We ran HISS on an O vacancy near the interface of Si4O5N2 on Si(001) (4.7 Å into the amorphous Si4O5N2 from interface 1, at a site bonded to 2 Si, Fermi level at the VBM of Si, against O2 molecules) (remark: one site in one model; not checked against measurements) and found that its defect formation energy in charge state 0 is 6.81 eV.
When fluorine interstitial defect in a-Ga-Zn-O, Ga/Zn = 2/1 (at a site where it rests at charge -1 as a fluoride ion, with F bonded to Ga at 1.87 Å, Fermi level at the conduction band minimum, against ½F2) is calculated with HSE06 (remark: a learned potential made the glass; not checked against measurements; one site in one model), the formation energy in charge state -1 is -3.60 eV.
When CHCHCHC(CH)CHC adsorbed on Ru(0001) is calculated with RPBE//rev-vdW-DF2 (remark: the same calculation in rev-vdW-DF2 missed its lab check), the formation energy referenced to gas-phase CH$_{4}$ and H$_{2}$ is 8.66 eV.
When an interstitial O2 molecule in amorphous InGaZnO4 of low density (5.24 g/cm³) (mean over sites beside voids, Fermi level at the conduction band minimum, against O2 gas) is calculated with DD-PBE0 (remark: a learned potential made the glass; not checked against measurements, and a related check on crystals missed; without dispersion), the formation energy in charge state 0 is 0.11 eV, the formation energy in charge state -1 is -0.70 eV and the formation energy in charge state -2 is -1.56 eV.
We ran HISS on N on O's site in amorphous In-Zn oxide (In:Zn = 5:1) (at an O site originally bonded to Zn at 1.87 Å, Zn at 1.91 Å, In at 2.03 Å, Fermi level at the conduction band minimum, against ½N2 and ½O2) (remark: a learned potential made the glass; not checked against measurements, and a related check on crystals missed; one site in one model) and found that its formation energy in charge state +1 is 5.35 eV and its formation energy in charge state -1 is 4.38 eV.
When BNB/Ir(111) is calculated with optB88-vdW//rev-vdW-DF2 (remark: the same calculation in rev-vdW-DF2 missed its lab check), the energy of formation from BH$_{3}$(g), NH$_{3}$(g) and H$_{2}$(g) is -2.74 eV.
We ran r²SCAN+rVV10//rev-vdW-DF2 on Mo(PF$_{3}$) adsorbed on the Si-terminated Mo$_{3}$Si(110) surface (remark: the same calculation in rev-vdW-DF2 missed its lab check) and found that its ΔE$_{f}$ [Mo(s), HF(g), PH$_{3}$(g), H$_{2}$(g) reference] is -1.75 eV.
When the O-site N dopant in amorphous InGaZnO (In/Ga/Zn = 1/1/2) (in place of an O atom that was bonded to Ga at 1.79 and 1.85 Å and Zn at 1.94 Å, Fermi level at the bottom of the conduction band, with 1/2 N$_{2}$ and 1/2 O$_{2}$ as references) is calculated with HISS (remark: a learned potential made the glass; not checked against measurements, and a related check on crystals missed; one site in one model), the formation energy in charge state +1 is 5.95 eV and the formation energy in charge state -1 is 3.43 eV.